Simulation summary

HSE06 on r2SCAN geometries run on InGaZnO4 (amorphous, low density, 4.75 g/cm³), O atom (bonded to 1 In and 3 Zn; 3.95 Å from the defect) at interstitial H (charge +1; as a hydroxyl; nearest metals In at 2.6 Å, In at 2.7 Å, Zn at 3.0 Å, Zn at 3.6 Å and Zn at 3.8 Å) (remark: such values missed their lab check; a learned potential made the glass) finished: ¹⁷O quadrupole coupling constant (C_Q) = -1.87 MHz